formula; case; theory; calculated band gap [eV]
fluorite-type nickel disilicide; uniaxial strain ε = +1% along [110]; HSE06; 0.00